Within WC, B8 barium monoxide ((112̄0) biaxial strain, ε = -2.4%) is found to have an energy relative to the unstrained cell of 9.815 meV/atom and a mean in-plane stress, positive in tension of -3.207 GPa.

rock-salt yttrium mononitride (space group Fm3̄m, #225) ([001]–[110] shear strain: +3.38%) was studied in WC, where its energy relative to the unstrained cell equals 6.583 meV/atom and its shear stress equals 4.333 GPa.

tetragonal Ru₄FeAl₃ (space group P4/mmm, #123) (-1.5% axial strain in the [001] direction) was studied in PET-OMat-S (machine-learned potential), where its energy relative to the unstrained cell equals 1.824 meV/atom and its uniaxial stress, positive in tension equals -2.956 GPa.

hexagonal Cu₃Al (space group P6₃/mmc, #194) ((101̄0) biaxial strain, ε = -2.25%) was studied in PET-MAD-S 1.6 (machine-learned potential), where its energy relative to the unstrained cell equals 9.828 meV/atom and its mean in-plane stress, positive in tension equals -5.942 GPa.

Within GGA-PBEsol, LiCu2AgZrSe4 (space group P-42m) (+3% shear strain between [001] and [100]) is found to have an energy relative to the unstrained cell of 0.897 meV/atom and a shear stress of 0.428 GPa.

orthorhombic TiBrI₂ (space group Ama2, #40) (+3% [010] uniaxial strain, lateral dimensions fixed) was studied in rVV10 (remark: doubtful), where its energy relative to the unstrained cell equals 2.317 meV/atom and its uniaxial stress, positive in tension equals 0.673 GPa.

Within PET-MAD-S 1.6 (machine-learned potential), monoclinic Al₃BNP₃ (space group Cm, #8) ((010) biaxial strain, ε = +1%) is found to have an energy relative to the unstrained cell of 2.332 meV/atom and a mean in-plane stress, positive in tension of 2.341 GPa.

tetragonal Pt₆GaGe (space group I4̄2m, #121) ((001) biaxial strain, ε = -1.6%) was studied in PET-OMat-S (machine-learned potential), where its energy relative to the unstrained cell equals 4.634 meV/atom and its mean in-plane stress, positive in tension equals -2.936 GPa.

rhombohedral Ag₃InSnBi (space group R3, #146) ([0001]–[11̄00] shear strain: +4.5%) was studied in PET-OMat-S (machine-learned potential) (remark: doubtful: the cells may differ in a second way, such as a distortion that only some of them made, so their differences needn't come from the stated change), where its energy relative to the unstrained cell equals 0.339 meV/atom and its shear stress equals 0.173 GPa.

Within r²SCAN, monoclinic RuAsSe (space group P2₁, #4) ((001) biaxial strain, ε = +3%) is found to have an energy relative to the unstrained cell of 31.08 meV/atom and a mean in-plane stress, positive in tension of 8.916 GPa.

trigonal Hg₃Zn₅S₅Se₃ (space group P3m1, #156) ((0001) biaxial strain, ε = -0.5%) was studied in SOGGA, where its energy relative to the unstrained cell equals 0.392 meV/atom and its mean in-plane stress, positive in tension equals -0.534 GPa.

Within PET-MAD-S 1.6 (machine-learned potential), orthorhombic Hf₃GeN (space group Cmcm, #63) ((100) biaxial strain, ε = +1.6%) is found to have an energy relative to the unstrained cell of 8.301 meV/atom and a mean in-plane stress, positive in tension of 4.908 GPa.

Within MACE-MPA-0 (machine-learned potential), Sc8Te3Se9 (space group C2) (+4.5% biaxial strain in the (010) plane) is found to have an energy relative to the unstrained cell of 24.73 meV/atom and a mean in-plane stress, positive in tension of 3.135 GPa.

Within SevenNet-l3i5 (machine-learned potential), Ca3Ag4In2 (space group C2/m) (-1.2% uniaxial strain along [100]) is found to have an energy relative to the unstrained cell of 0.436 meV/atom and a uniaxial stress, positive in tension of -0.472 GPa.

Ti4CrN4 (space group I4/m) (+3.6% biaxial strain in the (001) plane) was studied in CHGNet 0.3.0 (machine-learned potential), where its energy relative to the unstrained cell equals 20.34 meV/atom and its mean in-plane stress, positive in tension equals 7.929 GPa.

Ta4Ru2NiAl9 (space group P4mm) (-1.5% biaxial strain in the (001) plane) was studied in SevenNet-l3i5 (machine-learned potential), where its energy relative to the unstrained cell equals 3.377 meV/atom and its mean in-plane stress, positive in tension equals -2.420 GPa.

Within PET-OMat-S (machine-learned potential), trigonal Mg₃Cd₃S₄Se₂ (space group P3m1, #156) ((0001) biaxial strain, ε_∥ = +3%, ε_⊥ = 0) is found to have an energy relative to the unstrained cell of 15.87 meV/atom and a mean in-plane stress, positive in tension of 3.077 GPa.

Within r²SCAN, tetragonal Tl₂VSCl₅ (space group I4mm, #107) ((001) biaxial strain, ε = +2%) is found to have an energy relative to the unstrained cell of 1.199 meV/atom and a mean in-plane stress, positive in tension of 0.428 GPa.

Within MACE-MPA-0 (machine-learned potential), monoclinic YScTaNbO₈ (space group P2, #3) (+3% axial strain in the [100] direction) is found to have an energy relative to the unstrained cell of 5.481 meV/atom and a uniaxial stress, positive in tension of 4.867 GPa.

Within PET-MAD-S 1.6 (machine-learned potential), trigonal V₂TiSi₂C₅ (space group P3m1, #156) ((0001) biaxial strain, ε = +1%) is found to have an energy relative to the unstrained cell of 2.608 meV/atom and a mean in-plane stress, positive in tension of 3.623 GPa.

Within GGA-PBEsol, monoclinic Sr₅CaO₆ (space group C2/m, #12) ((010) biaxial strain, ε = -2%) is found to have an energy relative to the unstrained cell of 8.704 meV/atom and a mean in-plane stress, positive in tension of -4.197 GPa.

Within PET-OMat-S (machine-learned potential), tetragonal Nb₅CuAl₄ (space group P4/mmm, #123) ((110) biaxial strain, ε_∥ = +1.6%, ε_⊥ = 0) is found to have an energy relative to the unstrained cell of 7.514 meV/atom and a mean in-plane stress, positive in tension of 4.407 GPa.

orthorhombic Ge₂Si₇C (space group Imm2, #44) ([010]–[100] shear strain: +3%) was studied in vdW-DF2, where its energy relative to the unstrained cell equals 2.866 meV/atom and its shear stress equals 1.537 GPa.

Zr2Se3Te (space group C2/m) (+0.5% uniaxial strain along [010]) was studied in r²SCAN+D3(BJ), where its energy relative to the unstrained cell equals 0.169 meV/atom and its uniaxial stress, positive in tension equals 0.482 GPa.